Simulation summary

SrCdSbH (No. 156) by hybrid DFT (HSE06) => calculated band gap 1.72 eV
ordered Mg0.5Cd0.25Zn0.25Te (No. 25), [010]–[100] shear strain: +2.25% by evGW0@r²SCAN => calculated band gap 2.81 eV
SrLaCuIn (No. 216) by hybrid DFT (HSE06) => calculated band gap 0.00 eV
LiPbF3 (R3m) by DD-r²SCANH => calculated band gap 6.92 eV